Calculated properties

## MnPtAl (P63/mmc)
PBEsol+DMFT results
largest paramagnetic-state d-shell local moment at long times: 3.634 μB
maximum instantaneous local moment of a d shell: 3.768 μB

## BaFe2LaO5 (No. 123)
PBEsol+DMFT results
largest paramagnetic-state d-shell local moment at long times: 4.239 μB
maximum instantaneous local moment of a d shell: 4.301 μB